First-principles data

a freestanding polar orthorhombic (Pmn2_1) HfO$_2$ (110) slab with 5 cation layers (indexed with a = 3.4 Å, b = 5.1 Å, c = 3.8 Å, clean slab biaxially strained by +1.5%) was studied in r2SCAN+rVV10 (remark: not checked against measurements), where its mean cation q$_{Bader}$ (cation layer 1 from the surface, two-face average) equals 2.62 e, its mean cation q$_{Bader}$ (cation layer 2 from the surface, two-face average) equals 2.66 e and its mean cation q$_{Bader}$ (cation layer 3 from the surface, two-face average) equals 2.66 e.